Computed values

| formula | space group | case | theory | result | measured |
|---|---|---|---|---|---|
| α-MgSO₄ | - | - | r²SCAN | volumetric mass density 3.02 g/cm^3; E_hull (compound itself excluded from the hull) -79 meV/atom; E_coh 4.79 eV/atom | density = 2.96 g/cm³ (orthorhombic); MgSO4 (phase not stated): cohesive energy = 4.6779 eV per atom (enthalpy of atomisation at 298 K) |
| SrMgPd | Pnma | (001) surface | r²SCAN | work function 2.52 eV | - |